Calculated properties

Compound; Case; Method; Remark; Initial-state O 1s core-level binding energy shift relative to the O average in the defect-free film [eV]; Initial-state O 1s core-level binding energy shift relative to the same atom in the defect-free structure [eV]
InGaZnO4 with an amorphous structure; "O atom (bonded to 2 Ga and 1 Zn; 2.90 Å from the defect) at an O vacancy holding two H (charge 0; as two H on metals; the missing O was bonded to 1 Ga and 3 Zn; nearest metals Zn at 1.7 Å, Zn at 1.9 Å, Zn at 2.5 Å, Ga at 3.1 Å and In at 3.4 Å)"; DFT-r2SCAN; "not checked against measurements; a learned potential made the glass; with the core hole its sign may differ"; -0.62; -0.08